| Formula | Space group | System | Theory | Remark | Surface energy [J/m2] |
|---|---|---|---|---|---|
| Zr₂ZnAl | Amm2 | (010) face, 5.0 Å thick layer | HSE06 | doubtful: it includes the strain energy of another functional's geometry | 1.81 |
| Rh₂MoO₆ | P4₂/mnm | (001) face, 4.5 Å thick layer | PBEsol | - | 2.09 |
| ScSe₂ | C2/m | (001) face, 5.2 Å thick layer | PBEsol | - | 0.24 |
| Cs2Zn2STe2 | C2/m | (110) surface, 8.2 Å film | r²SCAN+D4 | - | 0.25 |
| Mg2MnNi3 | P63/mmc | (10-10) surface, 4.2 Å film | PET-OMat-S (machine-learned potential) | - | 1.55 |
| Mg₆AuZn | I4/mmm | (100) face, 11.4 Å thick layer | mBEEF | doubtful: it includes the strain energy of another functional's geometry | 0.81 |
| KLi2SbSe4 | I-42m | (100) surface, 10.5 Å film | PET-OMAD-S (machine-learned potential) | - | 0.25 |
| AgIn₅ | Cmmm | (010) face, 13.1 Å thick layer | MACE-MPA-0 (machine-learned potential) | - | 0.32 |